Crystal	Method	Remark	d_min(H–Rh), adsorbate H to surface Rh [Å]	d_min(I–Rh), adsorbate I to surface Rh [Å]	max. C-H bond length (adsorbate) [Å]	Length of the C–C bond in the adsorbed state [Å]	C–I bond length in the adsorbate [Å]
CH₃CHI on Rh(111)	rev-vdW-DF2	some starts fell apart, so it may be short-lived	1.81	2.69	1.26	1.41	2.13